RPBE//rev-vdW-DF2 run on WF4 adsorbed on the W (110) facet (remark: the same calculation in rev-vdW-DF2 missed its lab check) finished: adsorption energy (negative if bound) = -3.20 eV, formation energy (against W(s), HF(g) and H2(g)) = -2.99 eV
r²SCAN run on hydrogen interstitial (H_i) in a-In-Ga-Zn-O with In:Ga:Zn = 2:3:1 (remark: a learned potential made the glass; the activation energy is too high, to judge by measurements) finished: standard deviation over samples of the long-range migration barrier from the deepest site (charge +1) = 0.16 eV
LAK on r2SCAN geometries run on a-InGaZnO4 cooled at a rate of 270 × 10¹² K/s, O atom (bonded to 1 In, 1 Ga and 2 Zn at 1.84 to 2.52 Å), undefected host, quenched structure no. 5 (remark: such values missed their lab check; a learned potential made the glass) finished: quadrupole coupling C_Q of ¹⁷O = -2.51 MHz
transition-state theory on HSE06-D3(BJ)//r2SCAN+rVV10 run on amorphous SiO2 with 4.1 OH per nm², reaction O-H* + Ru(dmpd)2 → O-Ru(dmpd)* + Hdmpd (Ru(dmpd)2 = bis(2,4-dimethylpentadienyl)ruthenium) at a full inhibitor layer of acetic acid (bound by AcOH + OH* → C2H3O2* + H2O; 3.4 per nm²), less one molecule per cell,, 1.45 nm² cell, gas at 10 Pa (remark: not checked against measurements; a lower path may exist; a spectator ligand has slipped on or left its metal; an unconfirmed saddle; one patch of a glass that a learned potential made; the slab has a lower form; with estimated vibrations) finished: log10 of the rate constant of the reaction from the adsorbed state in s⁻¹ (250 °C) = -8.1
r2SCAN+rVV10//rev-vdW-DF2 run on CH2OH(ads) → CH2(ads) + OH(ads) on Pt(111) (remark: the same calculation in rev-vdW-DF2 missed its lab check) finished: activation barrier from the adsorbed reactant = 1.35 eV
RPBE on rescaled rev-vdW-DF2 geometries run on Ag replacing one Si atom at a depth of 0.6 Å in Ni-terminated δ-Ni2Si(100), c > a > b cell setting (remark: the same calculation in rev-vdW-DF2 missed its lab check on pure metals; the clean slab may be magnetic) finished: substitution energy (Ag taken from solid Ag, Si returned to solid Si) = 2.25 eV
B3LYP-D4/C-PCM run on the transition state in the aqueous oxidation of the Ge-Ge bond of Ge(GeH3)(SiH3)(OH)-GeH3 (a cluster model of SiGe) by peracetic acid, 3 further explicit waters, etchant at 1 mol/L, one-step oxidation; at this point: 3 Ge-O bonds form, Ge-Ge breaks and O-O breaks finished: Ge-Ge distance (bond to the leaving group) = 2.610 Å, magnitude of the imaginary frequency = 527 cm-1, Ge-O distance (forming bond) = 2.289 Å, angle between the forming bond and the bond to the leaving group = 59 degrees
transition-state theory on ωB97M-V//r2SCAN+rVV10 run on a-Ta2O5 slab with 4.7 surface OH per nm², reaction O-[C4H12NSi]* + HfCl4 → O-HfCl3* + [C4H12NSi]Cl at a full inhibitor layer of bis(dimethylamino)dimethylsilane (bound by SiMe2(NMe2)2 + H* → SiC4H12N* + C2H7N; 3.1 per nm²), 1.27 nm² supercell, gas pressure 10 Pa (remark: not checked against measurements; one patch of a glass that a learned potential made; the slab has a lower form; with estimated vibrations) finished: log10 of the net rate per site in s⁻¹, ignoring competing reactions (150 °C) = -12.4, log10 of the net rate per site in s⁻¹, ignoring competing reactions (250 °C) = -10.4, log10 of the net rate per site in s⁻¹, ignoring competing reactions (350 °C) = -9.0
PBEsol (partly with r2SCAN force constants) + T-matrix and Boltzmann transport run on 3C-SiC (F-43m), B on C's site, charge -1, no free-carrier scattering, 1e20 defects/cm³ (remark: the same calculation in r2SCAN missed its lab check on dopants that give free carriers; the defect's scattering is probably a little low; the change in the bonds probably reaches beyond the atoms calculated) finished: mean phonon-defect scattering rate (2 THz) = 0.018 ns⁻¹, mean phonon-defect scattering rate (3 THz) = 0.089 ns⁻¹, mean phonon-defect scattering rate (4 THz) = 0.30 ns⁻¹, mean phonon-defect scattering rate (6 THz) = 2.1 ns⁻¹, mean phonon-defect scattering rate (8 THz) = 13 ns⁻¹, mean phonon-defect scattering rate (12 THz) = 17 ns⁻¹
DD-RSH-CAM run on N2OSi2 (Cmc2_1), interstitial Mo (Mo(i)) finished: distance from the Mo atom to its nearest neighbour, O (charge +3) = 2.08 Å, distance from the Mo atom to its nearest neighbour, O (charge +2) = 2.21 Å, distance from the Mo atom to its nearest neighbour, O (charge +1) = 2.34 Å, distance from the Mo atom to its nearest neighbour, N (charge -1) = 2.23 Å, distance from the Mo atom to its nearest neighbour, N (charge -3) = 2.23 Å, distance from the Mo atom to its nearest neighbour, N (charge -4) = 2.32 Å
CCSD(T)//ωB97X-D3(BJ) run on gaseous ScH(NHMe)2, name: hydridobis(methylamido)scandium (remark: not checked against measurements) finished: vertical ionization energy = 8.66 eV, adiabatic ionization energy (the cation is rearranged) = 6.74 eV, adiabatic electron affinity = 0.31 eV, anion vertical detachment energy = 0.61 eV
r2SCAN on HSE06 geometries run on rutile GeO2, Al dopant on a Ge site (Al(Ge)), charge 0, spin 1/2, about Cs symmetry, nucleus: O with 3 Ge at 1.89 to 1.90 Å, 2.66 Å from the atom with the most spin, mean of 2 alike (remark: in a test radical the isotropic part was over 25% off the all-electron value) finished: isotropic ¹⁷O hyperfine coupling a = -3.01 MHz, axial ¹⁷O hyperfine coupling b (A∥ = a + 2b) = -5.68 MHz
LAK run on FeSi-type AlPt, r²SCAN geometry finished: product ρλ of resistivity and mean free path (constant mean free path) = 39.8 ×10⁻¹⁶ Ω m²
rev-vdW-DF2 run on adsorbate-free Ta(110) surface, ordered monolayer of the thiol C8H18S (R-SH → RS* + ½ H2, R = octyl), 1-molecule cell, 4.35 molecules/nm² (remark: this kind of calculation missed its lab check) finished: monolayer thickness (from the uncoated surface's top atom to the molecules', not counting H) = 10.2 Å
TASK run on interstitial H near the interface of SiO2 on the polar faces of 4H-SiC, 2.0 Å into the amorphous SiO2 from interface 2, the C face, (000-1), of 4H-SiC against SiO2, bonded to 1 O at charge +1, bonded to 1 C at charge -1 (remark: one site in one model; a metastable level in HSE06; the H stays a proton, with its electrons on the stack's own atoms; its depth differs with its charge; the same calculation in HSE06 missed its lab check) finished: transition level above valence band of 4H-SiC (0/-1) = 0.90 eV
LDA run on wurtzite ZnO with 8.33% Na and 8.33% In on the cation sublattice, fully relaxed, single Zn40Na4In4O48 SQS, single domain (remark: not checked against measurements; the gap is narrow, which makes responses unsure) finished: elastic constant C11 = 196 GPa, elastic constant C12 = 124 GPa, elastic constant C13 = 110 GPa, elastic constant C33 = 189 GPa, elastic constant C44 = 34 GPa
LAK + Landauer transport run on substitutional Ag on Co sites at the Σ11 (113)[1-10] STGB in fluorite CoSi2, with 2.13 solute atoms per square nanometre (remark: the same calculation in r2SCAN missed its lab check on pure metals' clean boundaries; may not be converged) finished: specific resistance added to the clean boundary's = 0.5 fΩ m², specific resistance = 2.56 fΩ m², mean electron reflection probability = 67.1 %, Landauer conductance per area = 0.2620 ×10¹⁵ S/m²
r2SCAN+rVV10 run on clean α-Al2O3(0001), surface Al atom (bonded to 6 O; 0.7 Å below the adsorbate-free surface's top heavy atom) beside reacted Cl2 (split into Cl (on O) and Cl (on Al)), adsorbed at an areal density of 0.73/nm² (remark: other products may be lower) finished: shortest bond length Al-O = 1.72 Å, longest bond length Al-O = 2.15 Å
HSE run on W-substituted orthorhombic Pca2_1 Hf0.5Zr0.5O2 (W on 6.25% of cation sites) compensated by vacancies on 3.12% of cation sites, mechanically free, single Zr15Hf14W2O64 SQS, monodomain, long axis as 1, polarization as 3, sign of P taken from the fluorite reference (remark: not checked against measurements) finished: elastic constant C44 = 78 GPa, elastic constant C55 = 73 GPa, elastic constant C66 = 112 GPa
non-spin-polarized r2SCAN+rVV10//rev-vdW-DF2 in VASP run on HCN* → CH* + N* step on a PtSi(011) slab (remark: the same calculation in rev-vdW-DF2 missed its lab check; these minima needn't be the lowest) finished: forward barrier from the local minimum just before the transition state = 0.686 eV, reverse barrier from the local minimum just after the transition state = 1.102 eV
rev-vdW-DF2 run on reaction Ru(acac)* → Ru(CH3C(O)CHC(CH2)O)* + H* on Ru(0001), acac: acetylacetonate finished: C-H distance in the transition state (breaking bond) = 1.39 Å, magnitude of the transition state's imaginary frequency (rigid slab) = 683 cm-1, net Bader charge on the adsorbate in the transition state = -0.40 e, zero-point correction to the forward barrier = -0.17 eV
r2SCAN-D4//ωB97X-D3(BJ) run on gaseous BiS, name: bismuth monosulfide (remark: not checked against measurements) finished: vertical ionization energy = 7.84 eV, adiabatic ionization energy = 7.89 eV, vertical electron affinity = 1.49 eV, adiabatic electron affinity = 1.68 eV, anion vertical detachment energy = 1.65 eV
RPBE//rev-vdW-DF2 run on the reaction BC* → B* + C* on Mo(321) (remark: not checked against measurements) finished: reaction energy (each species adsorbed separately) = 0.54 eV
ωB97M-V//ωB97X-D3(BJ) run on gas-phase dissociative ionization e⁻ + SiMe3(Me-amd) → SiMe3 + Me-amd⁺ (rearranged) + 2 e⁻, Me-amd: N,N'-dimethylacetamidinato (remark: not checked against measurements) finished: thermochemical threshold energy at 0 K = 12.37 eV